Computed values

| Formula | Symmetry | System | Functional | Remark | Result | experiment |
|---|---|---|---|---|---|---|
| CuHg2BSe4 | I-4 | - | HSE06 with spin-orbit coupling where it matters, averaged at 300 K, over all directions | - | mean hole mass in HSE06 0.64 mₑ | - |
| La$_2$SnSb | R-3m | - | r2SCAN+rVV10 | - | magnetic moment 0.0 μB per atom | - |
| Nb$_2$Mn$_3$Al | P6$_3$/mmc | - | r²SCAN | - | energy of the cheapest swap of two unlike atoms 0.19 eV | - |
| pyrochlore Y2Ti2O7 | Fd-3m | - | HSEsol | - | computed band gap 4.6 eV | - |
| SrTiN2 | P4/nmm | - | a search for surface states (r2SCAN) | - | computed semilocal surface band gap 1.14 eV | - |
| Cu$_2$ZnSiTeS$_3$ | Cm | (010) surface plane | r2SCAN+rVV10 | - | surface energy 0.7 J/m² | - |
| BiAuTe | C2/m | (100) surface plane | the study of adsorption in HSE06 (starting from r2SCAN+rVV10's structures) | - | adsorption energy of H by HSE06 0.35 eV | - |
| K$_2$Au$_3$Pb | Pmma | - | r²SCAN | - | bulk modulus 33 GPa | - |
| Lu7Ru2Te2 | Imm2 | - | r²SCAN | - | density 10.24 g/cm³; energy above competing phases -18 meV/atom; cohesive energy 5.08 eV/atom; states at Fermi level 0.47 per eV per atom | - |
| Ti$_2$IrGa$_3$ | P6$_3$/mmc | (10-10) surface plane | the study of adsorption in HSE06+D4 (starting from r2SCAN's structures) | - | adsorption energy of Cl by HSE06+D4 -2.321 eV | - |
| NiTi2O5 | Cmcm | - | r2SCAN+U | - | formation energy -2.8 eV per atom | - |
| CdAlSbS | R3m | substitutional silicon impurity at the aluminum site (SiAl) | a hydrogen-like model (on r2SCAN+rVV10's band mass) | a hydrogen-like estimate | defect's donor level, below the conduction-band bottom 0.02 eV; defect's deepest level, from the nearer band edge 0.02 eV | - |
| Mo$_3$Ir$_5$ | Amm2 | (100) surface plane | RPA, on RPBE's structures | - | adsorption energy of CO in the RPA -1.63 eV | - |
| LiPbI$_3$ | P2$_1$/m | - | r2SCAN+rVV10 | - | binding energy of a hydrogen-like donor 119.9 meV; orbital radius of a hydrogen-like donor 6.3 Å; static permittivity that screens a point charge 10.6 | - |
| NbGe | Cmcm | - | r²SCAN | - | magnetic moment 0.0 μB per atom | - |
| W$_{11}$MoO$_{36}$ | P1 | - | r2SCAN+rVV10 | - | magnetic moment 0.0 μB per atom | - |
| Cu$_5$Sn$_7$ | I4mm | - | r2SCAN+rVV10 | - | magnetic moment 0.0 μB per atom | - |
| KCaNb2O6 | Cmmm | (110) surface | r2SCAN+rVV10 | perhaps lowered by a distortion | surface energy 1.3 J/m² | - |
| LaUO$_4$ | Fddd | - | r²SCAN | - | formation energy -3.7 eV per atom | - |
| InGeSe3 | P-31m | - | G0W0 from r2SCAN (with r2SCAN's spin-orbit coupling added) | - | computed least direct gap by G0W0 with spin-orbit coupling 1.87 eV; computed excess of the least direct gap over the band gap by G0W0 with spin-orbit coupling 0.30 eV | - |
| Ca$_3$Rh$_2$Bi$_3$ | Cmcm | - | r²SCAN | - | magnetic moment 0.0 μB per atom | - |
| Zr$_8$N$_7$ | C2/m | (20-1) surface plane | r²SCAN | - | surface energy 1.6 J/m² | - |
| spinel MnSc$_2$Se$_4$ | - | - | r²SCAN | - | density 4.45 g/cm³; energy above competing phases -4 meV/atom; cohesive energy 4.74 eV/atom | - |
| Ti$_2$TaC$_2$ | C2/m | - | r²SCAN | - | magnetic moment 0.0 μB per atom | - |
| Pd$_4$Sn | Cmmm | - | r²SCAN | - | density 10.40 g/cm³; energy above competing phases 134 meV/atom; cohesive energy 4.21 eV/atom; states at Fermi level 0.49 per eV per atom | - |
| CoRh2O4 | Fd-3m | - | r2SCAN+U | - | bulk modulus 201 GPa | - |
| Cd$_2$Sn$_3$O$_8$ | C2/m | - | r²SCAN | - | shear modulus 36 GPa; Young's modulus 98 GPa | - |
| Ba(C$_2$H$_2$O$_4$)(C$_2$O$_4$)·2H$_2$O | C2/c | - | PBE0 | - | computed least direct gap 5.80 eV; density 2.58 g/cm³; energy above competing phases 74 meV/atom | - |
| KLi$_6$TaO$_6$ | R-3m | (10-11) surface plane | r2SCAN+rVV10 | - | ionization energy 3.9 eV | - |
| Ca$_2$Pd$_3$Sb$_4$ | I4/mmm | - | r²SCAN | - | bulk modulus 64 GPa | - |
| BaTa$_2$O$_6$ | Pbam | - | HSEsol | - | computed least direct gap 5.06 eV; computed band gap with spin-orbit coupling 4.41 eV; density 8.13 g/cm³; energy above competing phases -38 meV/atom | BaTa2O6 (hexagonal, P6/mmm): density = 7.65 g/cm³ (experimental density); BaTa2O6 (orthorhombic): band gap = 4.1 eV; BaTa2O6 (tetragonal, P4/mbm): band gap = 3.8 eV |
| Gd$_3$AlN | Pm-3m | - | r²SCAN | - | density 7.54 g/cm³; cohesive energy 5.04 eV/atom; states at Fermi level 0.321 per eV per atom | - |